Calculated properties

Q: What does optB88-vdW//rev-vdW-DF2 give for the reaction CH3CH2I* → C2H5* + I* on Ru(0001) precovered with 1.9 (Cp) per nm² (1.59 nm² cell) (remark: the same calculation in rev-vdW-DF2 missed its lab check on clean surfaces' barriers; the clean surface's cell may differ in width; further bonds break past the saddle)?
A: The ΔE$_a$,app (covered − clean), with gas-phase reference states is 0.13 eV.